First-principles data

Mg₇Ga (space group Fm-3m, no. 225) was studied in r²SCAN, where its electrical resistivity at 300 K equals 7 micro-ohm cm.
Within r²SCAN, TiNiSi2 (space group P4/nmm) is found to have an electrical resistivity at 300 K of 26 micro-ohm cm.
RuPtGa₂ (space group P4/mmm, no. 123) was studied in r²SCAN, where its electrical resistivity at 300 K equals 14 micro-ohm cm.
B20 AuBe was studied in GGA-PBEsol, where its electrical resistivity at 300 K equals 23 micro-ohm cm.
L12 PtPd₃ was studied in r²SCAN, where its electrical resistivity at 300 K equals 11 micro-ohm cm.
Within r²SCAN, CaLaNi (space group I4mm, no. 107) is found to have an electrical resistivity at 300 K of 64 micro-ohm cm.
Within r²SCAN, CaAl₂SiSn (space group P3m1, no. 156) is found to have an electrical resistivity at 300 K of 68 micro-ohm cm.
WMo5 (space group C2/m) was studied in GGA-PBEsol, where its electrical resistivity at 300 K equals 6 micro-ohm cm.